Simulation summary

[PET-MAD-S 1.6 (machine-learned potential)] InGa2As3 in Cmc21: mean atomic volume = 24.6 Å3/atom
[PBEsol] TiGaAl2 in I4/mmm: mean atomic volume = 15.5 Å3/atom
[PBEsol] Cu2ZnTiS2Se2 in Fmm2: mean atomic volume = 19.8 Å3/atom
[r2SCAN] Sc4N2O3 in C2/m: mean atomic volume = 12.4 Å3/atom